First-principles data

cesium chromium nitride (CsCrN2) (Fd-3m, No. 227) was studied in DFT-r2SCAN, where its total magnetic moment per atom equals 0.25 μB per atom.
Within DFT-r2SCAN, the Ba-Mg-Sn compound BaMg5Sn2 (P4/mmm, No. 123) is found to have a total magnetic moment per atom of 0.00 μB per atom.
bismuth gallium selenide (BiGa2Se4) (P4/nnc, No. 126) was studied in r²SCAN+rVV10, where its total magnetic moment per atom equals 0.00 μB per atom.
Within DFT-r2SCAN, calcium copper silicide (CaCu2Si) (P2_1/c, No. 14) is found to have a total magnetic moment per atom of 0.00 μB per atom.
manganese titanium oxide (MnTiO4) (P2_1/c, No. 14) was studied in r²SCAN+U, where its total magnetic moment per atom equals 0.00 μB per atom.
Within HSEsol, indium arsenide (InAs) is found to have a total magnetic moment per atom of 0.00 μB per atom.
Within DFT-r2SCAN, lanthanum yttrium scandium oxide (La3YSc4O12) (Pm, No. 6) is found to have a total magnetic moment per atom of 0.00 μB per atom.
ThOTe (P4/nmm, No. 129) was studied in HSEsol, where its total magnetic moment per atom equals 0.00 μB per atom.
Within DFT-HSE06, BaSrMgTeO6 (F-43m, No. 216) is found to have a total magnetic moment per atom of 0.00 μB per atom.
rhodium zinc silicide (Rh4ZnSi2) (C2/m, No. 12) was studied in DFT-r2SCAN, where its total magnetic moment per atom equals 0.00 μB per atom.
Within DFT-r2SCAN, the K-Ag-Au compound K2AgAu (Amm2, No. 38) is found to have a total magnetic moment per atom of 0.00 μB per atom.
Within DFT-r2SCAN, sodium niobium oxide (NaNb3O8) (Ibam, No. 72) is found to have a total magnetic moment per atom of 0.00 μB per atom.
Within DFT-r2SCAN, olivine-type Ca2GeS4 is found to have a total magnetic moment per atom of 0.00 μB per atom.
Within DFT-r2SCAN, CuGaCr4Te8 (F-43m) (remark: the magnetic order is undecided) is found to have a total magnetic moment per atom of 0.85 μB per atom.
Within DFT-r2SCAN, the Ni-Zn-Al compound Ni2ZnAl (Fm-3m, No. 225) is found to have a total magnetic moment per atom of 0.00 μB per atom.
Within DFT-r2SCAN, the V-Au-Ga compound V6AuGa (Pm-3, No. 200) is found to have a total magnetic moment per atom of 0.00 μB per atom.